Within HSE06, Na2SrS2 (P-3m1) is found to have a net magnetic moment of 0.00 μB per atom. NaCoPdO4 (Imma) was studied in r²SCAN, where its net magnetic moment equals 0.00 μB per atom. Within r²SCAN, Li2Pd2Be7B (R3m) is found to have a net magnetic moment of 0.00 μB per atom. Hf3SnO8 (Immm, #71) was studied in r²SCAN, where its net magnetic moment equals 0.00 μB per atom. Within optB86b-vdW, Tl2S3 (P63mc) is found to have a net magnetic moment of 0.00 μB per atom. MgTeBr (P2/m, #10) was studied in r²SCAN+rVV10, where its net magnetic moment equals 0.00 μB per atom. CaB2C14 (Pm, #6) was studied in r²SCAN, where its net magnetic moment equals 0.00 μB per atom. V6CoAl (Pm-3) was studied in r²SCAN, where its net magnetic moment equals 0.00 μB per atom. Tl3MoF6 (R-3) was studied in r²SCAN+U (remark: the magnetic order is undecided), where its net magnetic moment equals 0.30 μB per atom. Within r²SCAN, Cs2BiVO6 (Pnma) is found to have a net magnetic moment of 0.00 μB per atom. Within r²SCAN+U, Er2Mo2O7 (I41/a, #88) (remark: 4f moments left out) is found to have a net magnetic moment of 0.36 μB per atom. Within r²SCAN, AuBr (P4/nmm) is found to have a net magnetic moment of 0.00 μB per atom.